First-principles data

Q: What does ωB97X-D3(BJ) give for an intermediate formed when TiH$_3$I undergoes gas-phase ligand exchange with BH$_3$ to yield TiH$_4$ and BH$_2$I (S = 0, new bonds formed and old bonds not yet broken)?
A: The r(B–I) for the bond made in the reaction is 2.26 Å and the B–I Mayer BO (bond made in the reaction) is 0.86.